Calculations on Zn2SeS [P3m1] (+2% uniaxial strain along [11-20]) with r2SCAN+D3(BJ)-ATM yield a calculated VBM–CBM gap of 2.03 eV.
With GGA-PBE, we obtain for SnCdO<sub>3</sub> [C2/m, monoclinic] (remark: doubtful) a hole effective mass (harmonic mean over directions) of 2.618 m₀.
With SevenNet-0 (machine-learned potential), we obtain for L12 NiAu<sub>3</sub> a K<sub>0</sub> of 145 GPa.
Calculations on InSc<sub>5</sub>N<sub>6</sub> [C2/m, monoclinic] with PET-MAD-S 1.6+D3(BJ) (machine-learned potential) yield a minimum optical phonon frequency ω<sub>min</sub> at the Γ point (imaginary modes negative) of 138.9 cm-1.
With GGA-PBEsol, we obtain for MgCdZnO3 [P3m1] (+1% biaxial strain in the (11-20) plane) a calculated minimum direct energy gap of 0.942 eV.
With revPBE+D3(BJ), we obtain for AlB<sub>3</sub>As<sub>4</sub> [Imm2, orthorhombic] an atomic volume of 17.8 Å³/atom.
Calculations on VCaAsO<sub>6</sub> [Cm, monoclinic] (+1% biaxial strain in the (001) plane) with mBJ yield a calculated VBM–CBM gap of 3.14 eV.
Calculations on Sn<sub>2</sub>CGe [P-4m2, tetragonal] (at 4 GPa) with r²SCAN (remark: without LO-TO splitting) yield a highest phonon wavenumber at q = 0 (without LO–TO splitting) of 504 cm-1.